Calculated properties

## MgRh$_2$Al (Fm-3m, no. 225)
DFT (PBEsol) results
minimum eigenvalue of the electron-phonon resistivity tensor ρ$_e$-ph at 300 K: 2.90 micro-ohm cm
electrical resistivity anisotropy ratio (max/min): 1.00
resistivity due to phonon scattering at 77 K, calculated with Ziman's formula: 0.38 micro-ohm cm
temperature coefficient of resistivity (TCR) due to electron-phonon scattering at 300 K: 0.38 % per K
electron momentum relaxation time at 300 K (Drude model): 44.7 fs
unscreened plasma energy ħω_p calculated with the PBEsol functional: 6.14 eV